DFT results

Task: estimate the r2SCAN+rVV10 result for a rearranged form of bare C54-TiSi2(001), after adsorbing 3.8 N per nm² (1.57 nm² cell) (remark: a rebuilt layer, which a real surface needn't reach).
Answer: mean Bader charge (added N bonded to 2 Si and 2 Ti) -2.19 e, mean N-Si bond length (added N bonded to 2 Si and 2 Ti) 1.758 Å and mean N-Ti bond length (added N bonded to 2 Si and 2 Ti) 2.161 Å

Q: What does r2SCAN+rVV10 give for Au(100) slab, initially bare, with H surface coverage of 8.9 atoms per square nanometre (A = 1.34 nm² per surface cell)?
A: The mean Bader charge (added H bonded to 2 Au) is -0.06 e and the mean H-Au bond length (added H bonded to 2 Au) is 1.766 Å.

Task: estimate the r2SCAN+rVV10 result for the initially clean α-MoO3(010) surface after adsorption of 7.0 HCl molecules per nm² (A = 1.29 nm² per surface cell) (remark: a rebuilt layer, which a real surface needn't reach; the slab may be too thin).
Answer: mean Bader charge (added Cl bonded to 1 Mo) -0.44 e and mean Cl-Mo bond length (added Cl bonded to 1 Mo) 2.269 Å

Task: estimate the r2SCAN+rVV10 result for W(100) slab, initially bare, with F surface coverage of 10.0 atoms per square nanometre (A = 0.80 nm² per surface cell) (remark: r2SCAN+rVV10's magnetism here may be an artefact).
Answer: mean Bader charge (added F bonded to 1 W) -0.61 e and mean F-W bond length (added F bonded to 1 W) 1.850 Å

Q: What does r2SCAN+rVV10 give for initially bare rutile GeO2(110), after replacing 1.9 O per nm² by S (A = 1.07 nm² per surface cell) (remark: sensitive to the slab's thickness)?
A: The mean Bader charge (added S bonded to 2 Ge) is -0.78 e and the mean S-Ge bond length (added S bonded to 2 Ge) is 2.209 Å.

Task: estimate the r2SCAN+rVV10 result for Ru(0001) slab, initially bare, with I surface coverage of 7.9 atoms per square nanometre (A = 0.76 nm² per surface cell).
Answer: mean Bader charge (added I bonded to 2 Ru) -0.19 e and mean I-Ru bond length (added I bonded to 2 Ru) 2.719 Å

Task: estimate the r2SCAN+rVV10 result for initially bare Rh(111), after adsorbing 5.4 I per nm² (0.75 nm² cell) (remark: r2SCAN+rVV10's magnetism here may be an artefact).
Answer: mean Bader charge (added I bonded to 3 Rh, in an fcc hollow) -0.12 e and mean I-Rh bond length (added I bonded to 3 Rh, in an fcc hollow) 2.687 Å

Q: What does r2SCAN+rVV10 give for Cl-adsorbed diamond(100) (θ = 2.0 Cl/nm², clean starting surface: 2×1, symmetric dimers) (A = 1.01 nm² per surface cell) (remark: r2SCAN+rVV10's magnetism here may be an artefact)?
A: The mean Bader charge (added Cl bonded to 1 C) is -0.22 e and the mean Cl-C bond length (added Cl bonded to 1 C) is 1.767 Å.

Q: What does r2SCAN+rVV10 give for the fluorinated monoclinic ZrO2(001) surface bearing 7.5 bridging F/nm², after 2.8 O/nm² were each substituted by 2 F (A = 1.07 nm² per surface cell) (remark: a rebuilt layer, which a real surface needn't reach)?
A: The mean Bader charge (added F bonded to 1 Zr) is -0.66 e and the mean F-Zr bond length (added F bonded to 1 Zr) is 1.896 Å.

Q: What does r2SCAN+rVV10 give for 4H-SiC(11-20), clean before adsorbing 0.9 O nm⁻² (A = 1.07 nm² per surface cell) (remark: a rebuilt layer, which a real surface needn't reach; this coverage is unstable against its neighbours, or a lower structure was missed)?
A: The mean Bader charge (added O bonded to 2 Si) is -1.67 e and the mean O-Si bond length (added O bonded to 2 Si) is 1.644 Å.

Q: What does r2SCAN+rVV10 give for initially bare tetragonal SrTiO3(001), SrO-ended, after replacing 7.4 O per nm² by S (A = 1.21 nm² per surface cell) (remark: a rebuilt layer, which a real surface needn't reach)?
A: The mean Bader charge (added S bonded to 4 Sr and 1 Ti) is -1.30 e, the mean S-Ti bond length (added S bonded to 4 Sr and 1 Ti) is 2.513 Å and the mean S-Sr bond length (added S bonded to 4 Sr and 1 Ti) is 2.823 Å.

Task: estimate the r2SCAN+rVV10 result for a-Si2N2O bearing 1.7 NH2, 3.4 OH and 3.4 NH nm⁻², after adsorption of 6.8 HCl nm⁻² (A = 1.18 nm² per surface cell) (remark: a rebuilt layer, which a real surface needn't reach; one patch of a glass that a learned potential made; the starting surface has a lower form).
Answer: mean Bader charge (added H bonded to 1 N) 0.48 e and mean H-N bond length (added H bonded to 1 N) 1.036 Å